Relaxed structures from a DFT study of these cases:
- V on Si's site with added H near the interface of nitrided SiO2 on the polar faces of 4H-SiC
- V on Si's site near the interface of nitrided SiO2 on the polar faces of 4H-SiC

They can include metastable forms and reference structures, such as a clean host or a free molecule. Learned potentials proposed many of the starting structures, and made any amorphous part.

A periodic cell (C83H4N13O62Si121V, charge -2), relaxed in r2SCAN:
284
Lattice="11.0972 0 0 -0.4268 11.089 0 -0.4669 -0.38 26.8402" pbc="T T T"
C 7.985 0.703 0.538
C 2.023 2.062 0.711
C 3.286 7.292 0.695
C 0.207 7.952 0.687
C 10.126 2.944 0.793
C 6.339 6.521 0.757
N 5.002 1.382 0.912
C 1.214 5.061 0.859
N 8.372 8.789 0.881
N 5.403 9.567 0.859
N 2.448 10.252 0.934
N 10.542 10.972 0.89
N 7.091 3.612 0.961
N 4.191 4.289 0.966
N 9.249 5.829 0.997
Si 9.728 1.138 1.31
Si 5.026 7.857 1.288
Si 1.993 8.553 1.336
Si 10.044 9.291 1.299
Si 7.1 10.01 1.259
Si 1.575 0.327 1.366
Si 6.678 1.904 1.35
Si 3.756 2.591 1.364
Si 0.761 3.336 1.427
Si 8.773 4.14 1.432
Si 5.84 4.781 1.438
Si 2.943 5.519 1.43
Si 8.047 7.08 1.408
Si 4.139 10.762 1.365
Si -0.159 6.253 1.469
C 1.577 0.382 3.244
C 9.681 1.137 3.207
C 6.707 1.86 3.233
C 4.992 7.776 3.198
C 1.992 8.499 3.226
C 10.125 9.241 3.205
C 7.128 10.031 3.18
C 4.142 10.736 3.244
C 3.712 2.595 3.252
C 0.745 3.338 3.286
C 8.829 4.093 3.291
C 5.854 4.833 3.297
C 2.881 5.567 3.291
C -0.121 6.292 3.312
C 7.977 7.061 3.275
Si 8.837 10.49 3.848
Si 6.278 0.145 3.876
Si 3.287 0.872 3.892
Si 0.299 1.607 3.885
Si 8.404 2.359 3.886
Si 5.427 3.094 3.899
Si 2.453 3.832 3.915
Si 10.545 4.566 3.921
Si 7.555 5.332 3.924
Si 4.581 6.066 3.91
Si 1.59 6.789 3.91
Si 9.688 7.542 3.907
Si 6.699 8.302 3.865
Si 3.709 9.011 3.868
Si 0.722 9.742 3.877
C 8.838 10.485 5.746
C 6.283 0.143 5.77
C 3.293 0.877 5.777
C 0.301 1.611 5.767
C 8.41 2.36 5.77
C 5.435 3.099 5.779
C 2.449 3.838 5.791
C 10.547 4.574 5.792
C 7.556 5.331 5.799
C 4.58 6.068 5.793
C 1.588 6.792 5.792
C 9.688 7.54 5.786
C 6.695 8.288 5.769
C 3.713 9.008 5.768
C 0.728 9.739 5.765
Si 1.583 0.373 6.404
Si 9.688 1.119 6.388
Si 6.708 1.865 6.416
Si 3.731 2.603 6.41
Si 0.733 3.339 6.408
Si 8.833 4.09 6.408
Si 5.851 4.828 6.427
Si 2.875 5.565 6.425
Si -0.128 6.307 6.414
Si 7.98 7.056 6.425
Si 4.994 7.79 6.427
Si 2.008 8.515 6.426
Si 10.119 9.261 6.413
Si 7.133 10.004 6.412
Si 4.148 10.736 6.411
C 1.587 0.37 8.273
C 9.682 1.119 8.251
C 6.706 1.869 8.301
C 3.741 2.607 8.273
C 0.73 3.344 8.272
C 8.825 4.096 8.275
C 5.847 4.827 8.31
C 2.877 5.563 8.298
C -0.133 6.312 8.283
C 7.981 7.052 8.31
C 4.992 7.784 8.314
C 2.007 8.512 8.309
C 10.12 9.261 8.291
C 7.132 9.999 8.302
C 4.152 10.735 8.291
Si -0.131 -0.095 8.929
Si 7.988 0.637 8.938
Si 4.994 1.37 8.942
Si 2.038 2.092 8.893
Si 10.095 2.843 8.867
Si 7.13 3.598 8.939
Si 1.16 5.095 8.902
Si 9.268 5.812 8.937
Si 4.142 4.324 8.959
Si 6.273 6.553 8.953
Si 3.283 7.284 8.977
Si 0.294 8.03 8.957
Si 8.422 8.779 8.961
Si 5.424 9.504 8.957
Si 2.446 10.237 8.955
C 2.064 2.144 10.701
C 10.083 2.849 10.714
C 10.871 -0.091 10.77
C 7.967 0.646 10.833
C 4.99 1.372 10.838
C 7.137 3.602 10.831
C 1.155 5.113 10.762
C 9.268 5.807 10.835
C 6.277 6.548 10.845
C 0.278 8.01 10.849
C 8.429 8.773 10.849
C 2.521 10.174 10.806
C 4.157 4.328 10.867
C 3.275 7.262 10.876
C 5.436 9.486 10.858
Si 0.746 3.322 11.156
Si 9.699 1.152 11.428
Si 6.688 1.877 11.445
Si 8.867 4.07 11.435
Si 7.993 7.059 11.443
Si 3.681 2.591 11.464
Si 5.863 4.827 11.479
Si 2.845 5.541 11.49
Si -0.12 6.29 11.485
Si 4.977 7.755 11.495
Si 1.965 8.544 11.513
Si 10.178 9.325 11.508
Si 7.14 9.997 11.46
Si 4.145 10.726 11.469
V 1.562 0.33 11.632
H 0.75 9.893 12.182
C 0.736 3.305 12.889
C 9.725 1.171 13.339
C 6.682 1.886 13.32
C 7.994 7.05 13.316
C 3.685 2.603 13.4
C 8.9 4.053 13.357
C 5.902 4.83 13.398
C 2.827 5.493 13.434
C -0.131 6.256 13.445
C 4.972 7.723 13.424
C 1.984 8.453 13.42
C 10.077 9.298 13.435
C 7.109 10.013 13.355
C 4.125 10.715 13.385
C 1.582 0.444 13.776
Si 8.413 2.358 13.921
Si 2.21 3.734 13.898
Si -0.37 4.389 13.894
Si 7.658 5.325 13.928
Si 6.253 0.158 13.954
Si 0.362 1.835 13.968
Si 5.418 3.127 13.99
Si 9.669 7.579 13.973
Si 6.7 8.265 13.974
Si 3.682 8.975 13.955
Si 8.809 10.55 13.954
Si 3.319 0.89 14.094
Si 4.55 5.965 14.05
Si 1.571 6.718 14.09
Si 0.717 9.755 14.064
C 0.717 3.363 15.211
H 6.714 8.257 15.458
O 8.408 2.204 15.572
O 7.938 5.432 15.556
O 3.501 8.918 15.59
O 8.58 10.742 15.602
N 6.338 0.414 15.711
O 3.7 0.987 15.713
O 4.562 5.69 15.705
N 9.509 7.736 15.699
N 5.415 3.118 15.765
N 1.632 6.748 15.887
N 0.737 9.368 15.864
Si 7.957 0.763 16.192
Si 5.121 1.484 16.321
H 0.698 3.363 16.301
Si 2.132 8.402 16.299
Si 8.985 6.287 16.444
Si 5.015 4.5 16.726
Si -0.608 8.729 16.722
O 10.343 5.404 16.751
Si 0.608 6.218 17.189
O 6.106 5.165 17.747
O 7.954 0.883 17.781
O 3.91 3.93 17.826
O 8.229 6.739 17.777
O 0.019 7.633 17.773
O 2.604 8.359 17.838
O 9.75 9.64 17.858
O 4.991 1.551 17.951
Si 6.872 6.341 18.532
O 1.161 5.619 18.63
Si 4.018 2.595 18.747
O 5.966 7.678 18.693
O 0.294 0.625 18.816
O 2.548 1.954 18.951
Si 10.013 10.452 19.215
Si 7.637 0.392 19.27
O 6.046 10.342 19.327
Si 2.479 8.823 19.355
O 2.08 10.39 19.371
Si 1.739 0.715 19.546
Si 5.545 8.84 19.737
O 9.018 -0.224 19.807
O 7.418 5.816 19.96
Si 0.68 6.365 20.021
O 3.958 8.775 20.005
O 7.405 1.733 20.146
O 10.135 6.217 20.132
O 1.446 7.817 20.118
O 4.608 2.838 20.231
O -0.378 9.797 20.566
Si 8.797 5.524 20.756
O 8.92 3.894 20.869
O 6.24 8.448 21.14
O 1.429 0.855 21.151
Si 7.913 2.708 21.343
O 1.177 5.637 21.394
Si 5.119 2.623 21.741
Si 0.214 10.674 21.818
O 6.544 3.383 21.914
O 5.427 1.076 22.143
O 8.57 6.133 22.228
O 7.603 10.422 22.165
O 8.65 1.837 22.499
Si 6.608 9.205 22.5
O 10.533 0.056 22.765
O 3.982 3.121 22.761
O 1.264 9.91 22.792
Si 8.976 0.33 23.002
Si 1.28 5.781 22.994
O 5.307 9.812 23.237
O 2.33 6.926 23.437
Si 5.281 0.241 23.524
Si 7.724 6.607 23.497
O 7.33 8.161 23.456
O 1.826 4.377 23.553
O 6.391 5.702 23.663
O -0.11 6.127 23.731
O 3.721 0.229 23.865
Si 3.178 3.664 24.043
Si 2.035 10.364 24.152
O 8.629 0.01 24.568
O 4.581 7.32 24.66
O 6.149 0.868 24.759
O 4.194 4.684 24.779
Si 5.289 5.868 24.827
O 8.629 6.535 24.813
Si 2.985 7.525 24.782
O 2.573 9.063 24.918
O 1.501 0.136 25.112
O 2.643 2.532 25.063
Si 10.121 6.05 25.1
O -0.057 2.159 25.199
O 8.27 2.365 25.336
O 9.976 4.465 25.446
Si 7.605 0.863 25.516
Si 1.417 1.654 25.685
Si 9.732 2.909 25.823
O 2.532 6.706 26.111
O -0.289 7.148 26.111
O 6.122 5.884 26.2
H 0.794 4.688 26.609

A periodic cell (C83H4N13O62Si121V, net moment 2 μB), relaxed in r2SCAN:
284
Lattice="11.0972 0 0 -0.4268 11.089 0 -0.4669 -0.38 26.8402" pbc="T T T"
C 7.989 0.709 0.541
C 2.028 2.066 0.714
C 3.289 7.295 0.691
C 0.211 7.957 0.683
C 10.132 2.947 0.793
C 6.343 6.524 0.751
N 5.008 1.385 0.918
C 1.218 5.065 0.86
N 8.379 8.795 0.882
N 5.409 9.574 0.862
N 2.453 10.258 0.939
N 10.547 10.979 0.895
N 7.097 3.617 0.964
N 4.196 4.292 0.968
N 9.253 5.833 0.999
Si 9.732 1.143 1.306
Si 6.684 1.911 1.345
Si 5.03 7.861 1.277
Si 1.997 8.559 1.329
Si 10.05 9.297 1.293
Si 7.107 10.015 1.25
Si 1.58 0.332 1.36
Si 3.76 2.596 1.359
Si 0.766 3.34 1.423
Si 8.778 4.145 1.424
Si 5.844 4.786 1.43
Si 2.947 5.522 1.422
Si 8.052 7.085 1.399
Si 4.142 10.766 1.358
Si -0.155 6.258 1.46
C 1.582 0.386 3.248
C 9.688 1.143 3.211
C 6.715 1.865 3.233
C 4.998 7.781 3.194
C 1.996 8.505 3.227
C 10.13 9.248 3.207
C 7.133 10.037 3.179
C 4.146 10.742 3.246
C 3.717 2.599 3.255
C 0.748 3.342 3.289
C 8.833 4.098 3.29
C 5.859 4.838 3.295
C 2.886 5.572 3.288
C -0.116 6.297 3.309
C 7.983 7.066 3.273
Si 8.841 10.496 3.841
Si 6.283 0.15 3.871
Si 3.29 0.877 3.889
Si 0.305 1.612 3.884
Si 8.41 2.364 3.882
Si 5.433 3.099 3.889
Si 2.458 3.838 3.906
Si 10.548 4.572 3.913
Si 7.56 5.338 3.916
Si 4.586 6.072 3.901
Si 1.594 6.793 3.901
Si 9.694 7.546 3.899
Si 6.703 8.307 3.856
Si 3.715 9.014 3.859
Si 0.726 9.748 3.873
C 8.841 10.49 5.748
C 6.286 0.148 5.771
C 3.295 0.881 5.786
C 0.307 1.615 5.779
C 8.416 2.364 5.774
C 5.443 3.105 5.774
C 2.452 3.844 5.788
C 10.548 4.583 5.789
C 7.561 5.336 5.797
C 4.583 6.072 5.79
C 1.59 6.795 5.789
C 9.692 7.545 5.785
C 6.699 8.293 5.767
C 3.717 9.011 5.766
C 0.733 9.747 5.775
Si 1.588 0.38 6.411
Si 9.69 1.123 6.384
Si 6.713 1.871 6.408
Si 3.741 2.613 6.391
Si 0.734 3.352 6.391
Si 8.836 4.096 6.401
Si 5.858 4.834 6.415
Si 2.879 5.57 6.412
Si -0.125 6.314 6.406
Si 7.983 7.061 6.414
Si 4.999 7.793 6.415
Si 2.012 8.515 6.409
Si 10.12 9.264 6.402
Si 7.136 10.009 6.402
Si 4.154 10.738 6.399
C 1.594 0.379 8.324
C 9.685 1.123 8.258
C 6.71 1.875 8.301
C 3.757 2.622 8.258
C 0.727 3.364 8.261
C 8.831 4.102 8.276
C 5.856 4.835 8.305
C 2.881 5.569 8.296
C -0.131 6.323 8.287
C 7.985 7.057 8.31
C 4.997 7.788 8.312
C 2.01 8.506 8.299
C 10.121 9.263 8.289
C 7.138 10.005 8.301
C 4.162 10.736 8.288
Si 2.05 2.147 8.844
Si -0.15 -0.103 8.923
Si 7.988 0.643 8.934
Si 5 1.377 8.928
Si 10.098 2.851 8.862
Si 7.135 3.605 8.932
Si 4.155 4.338 8.944
Si 1.163 5.109 8.894
Si 9.27 5.818 8.931
Si 6.279 6.558 8.945
Si 0.297 8.037 8.947
Si 8.42 8.78 8.944
Si 5.434 9.505 8.946
Si 2.473 10.21 8.929
Si 3.292 7.285 8.959
C 2.096 2.266 10.655
C 10.089 2.852 10.717
C 10.868 -0.116 10.79
C 7.974 0.653 10.837
C 4.987 1.376 10.832
C 7.14 3.61 10.831
C 1.155 5.137 10.765
C 9.272 5.815 10.837
C 6.283 6.557 10.844
C 8.42 8.776 10.846
C 2.546 10.13 10.794
C 4.173 4.353 10.858
C 3.286 7.263 10.874
C 0.285 8.039 10.864
C 5.447 9.489 10.852
V 1.642 0.439 11.219
Si 0.731 3.367 11.167
Si 9.698 1.159 11.443
Si 6.691 1.886 11.441
Si 8.865 4.077 11.437
Si 7.99 7.056 11.445
Si 3.714 2.635 11.456
Si 5.875 4.84 11.479
Si 2.851 5.544 11.491
Si -0.124 6.303 11.489
Si 4.992 7.761 11.497
Si 1.996 8.496 11.5
Si 10.117 9.291 11.49
Si 7.137 10.009 11.461
Si 4.163 10.72 11.463
H 1.004 0.207 12.854
C 0.731 3.303 12.903
C 6.674 1.893 13.316
C 7.994 7.064 13.317
C 9.721 1.184 13.357
C 3.672 2.614 13.379
C 8.896 4.061 13.363
C 5.899 4.838 13.398
C 2.823 5.508 13.434
C -0.133 6.265 13.448
C 4.966 7.732 13.426
C 1.958 8.497 13.406
C 10.119 9.319 13.428
C 7.113 10.019 13.354
C 4.125 10.713 13.367
C 1.525 0.418 13.822
Si 8.394 2.369 13.935
Si 2.206 3.749 13.903
Si -0.382 4.408 13.901
Si 7.653 5.336 13.934
Si 6.253 0.168 13.956
Si 3.34 0.896 14.03
Si 0.307 1.897 14.026
Si 5.416 3.135 13.996
Si 9.668 7.584 13.982
Si 6.696 8.273 13.984
Si 3.678 8.982 13.958
Si 8.803 10.563 13.971
Si 4.55 5.97 14.063
Si 1.562 6.725 14.101
Si 0.702 9.687 14.214
C 0.713 3.379 15.233
H 6.711 8.269 15.466
O 8.383 2.202 15.579
O 7.93 5.442 15.554
O 3.481 8.915 15.587
O 8.562 10.748 15.609
N 6.307 0.415 15.701
O 3.652 0.978 15.653
O 4.548 5.687 15.707
N 9.505 7.75 15.702
N 5.377 3.113 15.759
N 1.624 6.746 15.89
N 0.743 9.357 15.93
Si 7.926 0.763 16.21
Si 5.072 1.475 16.308
H 0.693 3.385 16.322
Si 2.153 8.369 16.349
Si 8.968 6.296 16.454
Si 5 4.499 16.742
O 10.331 5.411 16.735
Si -0.632 8.717 16.771
Si 0.598 6.203 17.207
O 6.103 5.168 17.738
O 7.915 0.873 17.79
O 3.896 3.923 17.829
O 8.205 6.762 17.772
O 0.015 7.62 17.786
O 4.929 1.527 17.925
O 2.632 8.317 17.869
O 9.732 9.637 17.879
Si 6.857 6.345 18.546
O 1.156 5.602 18.631
O 5.938 7.672 18.709
O 0.272 0.619 18.826
Si 3.988 2.584 18.754
O 2.517 1.947 18.94
Si 9.995 10.452 19.246
Si 7.611 0.386 19.292
O 6.021 10.337 19.336
O 2.054 10.372 19.335
Si 2.473 8.81 19.386
Si 1.723 0.701 19.55
O 8.994 -0.231 19.813
Si 5.532 8.835 19.764
O 7.42 5.808 19.955
Si 0.676 6.342 20.04
O 3.944 8.779 20.043
O 10.134 6.197 20.127
O 1.431 7.801 20.122
O 7.388 1.734 20.15
O 4.596 2.812 20.224
O -0.39 9.792 20.583
Si 8.793 5.515 20.765
O 8.909 3.887 20.877
O 1.441 0.833 21.154
O 6.243 8.443 21.154
Si 7.896 2.708 21.353
O 1.182 5.615 21.403
Si 5.105 2.618 21.744
Si 0.211 10.668 21.836
O 6.524 3.387 21.909
O 5.419 1.074 22.152
O 8.57 6.141 22.228
O 7.606 10.418 22.172
O 8.629 1.836 22.509
Si 6.61 9.203 22.516
O 10.532 0.074 22.77
O 3.961 3.122 22.751
O 1.255 9.899 22.808
Si 8.972 0.332 23.008
Si 1.284 5.774 23.004
O 5.308 9.811 23.248
O 2.341 6.918 23.436
Si 5.275 0.238 23.532
Si 7.725 6.608 23.502
O 7.332 8.161 23.472
O 1.817 4.374 23.581
O 6.394 5.699 23.663
O -0.108 6.136 23.729
O 3.716 0.221 23.875
Si 3.178 3.661 24.048
Si 2.032 10.354 24.164
O 8.63 0.013 24.575
O 4.585 7.315 24.679
O 6.143 0.87 24.768
O 4.201 4.675 24.782
Si 5.294 5.861 24.825
O 8.629 6.529 24.819
Si 2.988 7.519 24.782
O 2.569 9.053 24.933
O 1.501 0.128 25.129
O 2.653 2.524 25.072
Si 10.124 6.054 25.095
O -0.053 2.158 25.203
O 8.271 2.372 25.343
Si 7.603 0.869 25.51
O 9.988 4.47 25.455
Si 1.422 1.651 25.681
Si 9.736 2.913 25.816
O 2.53 6.697 26.114
O -0.286 7.152 26.113
O 6.13 5.873 26.2
H 0.797 4.689 26.61

A periodic cell (C83H4N13O62Si121V, charge -2, net moment 2 μB), relaxed in r2SCAN:
284
Lattice="11.0972 0 0 -0.4268 11.089 0 -0.4669 -0.38 26.8402" pbc="T T T"
C 7.985 0.705 0.538
C 2.024 2.062 0.711
C 3.285 7.292 0.694
C 0.207 7.953 0.684
C 10.127 2.943 0.792
C 6.337 6.521 0.755
N 5.003 1.38 0.914
C 1.213 5.062 0.856
N 8.373 8.789 0.88
N 5.404 9.568 0.859
N 2.448 10.253 0.933
N 10.542 10.974 0.889
N 7.091 3.613 0.96
N 4.191 4.288 0.963
N 9.248 5.829 0.995
Si 9.728 1.137 1.312
Si 5.025 7.857 1.289
Si 1.993 8.555 1.335
Si 10.044 9.293 1.3
Si 7.102 10.009 1.259
Si 1.575 0.326 1.365
Si 6.678 1.907 1.351
Si 3.757 2.592 1.365
Si 0.762 3.337 1.427
Si 8.772 4.141 1.431
Si 5.839 4.781 1.437
Si 2.942 5.518 1.428
Si 8.046 7.08 1.407
Si 4.137 10.761 1.365
Si -0.161 6.255 1.466
C 1.576 0.381 3.243
C 9.681 1.137 3.205
C 6.708 1.86 3.232
C 4.992 7.777 3.196
C 1.991 8.5 3.224
C 10.123 9.243 3.204
C 7.127 10.032 3.179
C 4.141 10.736 3.243
C 3.711 2.595 3.251
C 0.743 3.338 3.284
C 8.827 4.093 3.288
C 5.853 4.834 3.294
C 2.881 5.567 3.287
C -0.122 6.292 3.307
C 7.977 7.061 3.273
Si 6.275 0.144 3.882
Si 3.286 0.872 3.896
Si 0.298 1.607 3.887
Si 8.405 2.358 3.89
Si 5.426 3.094 3.899
Si 2.452 3.833 3.915
Si 10.542 4.567 3.92
Si 7.553 5.333 3.925
Si 4.58 6.066 3.912
Si 1.589 6.788 3.911
Si 9.688 7.542 3.909
Si 6.697 8.302 3.868
Si 3.709 9.01 3.871
Si 0.72 9.742 3.878
Si 8.835 10.491 3.851
C 8.834 10.484 5.747
C 6.276 0.142 5.773
C 3.29 0.875 5.777
C 0.298 1.61 5.766
C 8.41 2.357 5.771
C 5.434 3.099 5.775
C 2.446 3.837 5.786
C 10.541 4.577 5.786
C 7.553 5.33 5.797
C 4.577 6.067 5.792
C 1.585 6.789 5.789
C 9.685 7.54 5.784
C 6.692 8.287 5.768
C 3.709 9.007 5.767
C 0.725 9.738 5.763
Si 1.58 0.373 6.41
Si 9.688 1.117 6.397
Si 6.707 1.865 6.42
Si 3.731 2.603 6.41
Si 0.728 3.342 6.401
Si 8.829 4.089 6.41
Si 5.848 4.827 6.431
Si 2.872 5.562 6.426
Si -0.131 6.307 6.415
Si 7.976 7.055 6.425
Si 4.991 7.789 6.43
Si 2.004 8.512 6.424
Si 10.116 9.261 6.416
Si 7.128 10.004 6.417
Si 4.141 10.734 6.421
C 1.584 0.369 8.275
C 9.685 1.115 8.259
C 6.706 1.868 8.296
C 3.742 2.608 8.264
C 0.722 3.351 8.255
C 8.823 4.096 8.273
C 5.844 4.826 8.309
C 2.875 5.56 8.297
C -0.137 6.314 8.283
C 7.977 7.052 8.308
C 4.989 7.784 8.313
C 2.001 8.505 8.3
C 10.117 9.261 8.29
C 7.127 10 8.302
C 4.143 10.731 8.299
Si 7.987 0.638 8.945
Si 4.994 1.37 8.947
Si 2.032 2.106 8.872
Si 10.095 2.843 8.867
Si 7.127 3.596 8.941
Si 1.157 5.096 8.899
Si 9.264 5.811 8.936
Si -0.125 -0.101 8.955
Si 4.141 4.318 8.973
Si 6.268 6.551 8.954
Si 3.281 7.281 8.969
Si 0.291 8.032 8.954
Si 8.416 8.78 8.953
Si 5.417 9.506 8.972
Si 2.434 10.226 8.968
C 2.061 2.226 10.658
C 10.082 2.849 10.712
C 10.889 -0.115 10.792
C 7.971 0.65 10.835
C 5.006 1.375 10.825
C 7.137 3.604 10.831
C 1.15 5.131 10.759
C 9.267 5.808 10.832
C 6.276 6.548 10.844
C 8.413 8.77 10.842
C 2.493 10.129 10.807
C 4.16 4.32 10.872
C 3.282 7.251 10.871
C 0.276 8.027 10.858
C 5.425 9.496 10.864
Si 0.736 3.348 11.152
Si 9.716 1.137 11.427
Si 6.688 1.876 11.445
Si 8.864 4.068 11.434
Si 7.986 7.053 11.441
Si 3.665 2.546 11.5
Si 5.857 4.824 11.479
Si 2.853 5.526 11.489
Si -0.124 6.297 11.484
Si 4.985 7.766 11.494
Si 1.99 8.5 11.489
Si 10.125 9.31 11.473
Si 7.123 10.006 11.459
Si 4.088 10.75 11.497
V 1.648 0.459 11.639
H 3.178 0.882 12.178
C 0.747 3.298 12.887
C 9.726 1.177 13.335
C 6.683 1.888 13.324
C 8.003 7.06 13.312
C 3.702 2.662 13.446
C 8.903 4.057 13.355
C 5.913 4.839 13.398
C 2.823 5.514 13.429
C -0.13 6.258 13.438
C 4.973 7.722 13.422
C 1.965 8.498 13.4
C 10.126 9.313 13.408
C 7.13 10.013 13.354
C 4.164 10.693 13.413
C 1.556 0.426 13.824
Si 8.414 2.36 13.919
Si 2.216 3.747 13.908
Si -0.368 4.383 13.889
Si 7.662 5.332 13.921
Si 8.828 10.56 13.945
Si 6.269 0.153 13.964
Si 3.322 0.894 14.027
Si 0.362 1.829 13.975
Si 5.428 3.141 14.006
Si 4.553 5.965 14.048
Si 9.683 7.588 13.959
Si 6.703 8.27 13.971
Si 3.69 8.983 13.954
Si 1.564 6.734 14.075
Si 0.719 9.767 14.151
C 0.713 3.368 15.21
H 6.718 8.258 15.456
O 8.426 2.204 15.571
O 7.932 5.442 15.551
O 3.496 8.884 15.587
O 8.606 10.741 15.598
N 6.36 0.41 15.718
O 3.719 0.989 15.677
O 4.559 5.679 15.703
N 9.515 7.745 15.69
N 5.45 3.117 15.781
N 1.621 6.743 15.88
N 0.744 9.359 15.9
Si 7.977 0.762 16.19
Si 5.124 1.475 16.308
H 0.687 3.374 16.3
Si 2.142 8.376 16.313
Si 8.978 6.296 16.434
Si 5.023 4.494 16.727
O 10.33 5.407 16.748
Si -0.615 8.721 16.738
Si 0.6 6.208 17.184
O 7.985 0.877 17.782
O 3.916 3.924 17.827
O 6.104 5.175 17.75
O 8.224 6.758 17.767
O 0.016 7.623 17.78
O 2.616 8.326 17.848
O 4.989 1.536 17.944
O 9.744 9.631 17.872
Si 6.871 6.352 18.527
O 1.158 5.609 18.624
Si 4.019 2.581 18.735
O 5.961 7.686 18.695
O 0.283 0.623 18.825
O 2.545 1.945 18.941
Si 10.006 10.449 19.227
Si 7.641 0.393 19.266
O 6.045 10.349 19.325
O 2.065 10.377 19.349
Si 2.48 8.814 19.357
Si 1.737 0.707 19.538
Si 5.544 8.848 19.738
O 9.013 -0.231 19.822
O 7.423 5.828 19.954
Si 0.681 6.358 20.016
O 3.957 8.787 20.015
O 7.406 1.734 20.141
O 10.137 6.216 20.132
O 1.449 7.808 20.122
O 4.601 2.821 20.226
O -0.38 9.792 20.575
Si 8.796 5.526 20.752
O 8.915 3.896 20.867
O 1.443 0.843 21.147
O 6.241 8.455 21.141
Si 7.909 2.71 21.339
O 1.178 5.627 21.391
Si 5.115 2.617 21.733
Si 0.217 10.673 21.819
O 6.537 3.381 21.908
O 5.426 1.072 22.145
O 8.571 6.134 22.227
O 7.605 10.423 22.175
O 8.645 1.841 22.499
Si 6.609 9.207 22.503
O 10.537 0.069 22.763
O 3.979 3.117 22.758
O 1.261 9.907 22.798
Si 8.98 0.337 23.002
Si 1.282 5.777 22.989
O 5.308 9.81 23.243
O 2.332 6.923 23.435
Si 5.281 0.24 23.526
Si 7.725 6.606 23.495
O 7.328 8.159 23.458
O 1.826 4.375 23.556
O 6.393 5.699 23.663
O -0.108 6.126 23.728
O 3.721 0.226 23.871
Si 3.18 3.661 24.04
Si 2.035 10.361 24.155
O 8.637 0.018 24.571
O 4.581 7.317 24.659
O 6.15 0.868 24.761
O 4.196 4.681 24.777
Si 5.29 5.865 24.824
O 8.63 6.534 24.811
Si 2.984 7.522 24.779
O 2.571 9.058 24.922
O 1.502 0.134 25.117
O 2.645 2.53 25.064
Si 10.122 6.051 25.095
O -0.056 2.161 25.2
O 8.269 2.37 25.339
O 9.979 4.467 25.448
Si 7.606 0.866 25.514
Si 1.419 1.653 25.684
Si 9.732 2.911 25.821
O 2.534 6.702 26.11
O -0.288 7.15 26.108
O 6.122 5.883 26.199
H 0.794 4.688 26.607
